Crystal	Space group	Functional	Result
Cu9Se8	R3m, no. 160	r²SCAN+rVV10	rigidity modulus 12 GPa; E-modulus 35 GPa
Ba3NiTa2O9	P-3m1, no. 164	r²SCAN	equilibrium crystal shape (ECS) elongation 1; flatness of the crystal's equilibrium form 1.18; Wulff area ratio A_{hkl}/A_total for the dominant form 44 %; area-weighted mean surface energy from the Wulff construction 1.12 J m-2; formation energy of a 5 nm nanoparticle -2.934 eV per atom; Wulff crystal sphericity 0.95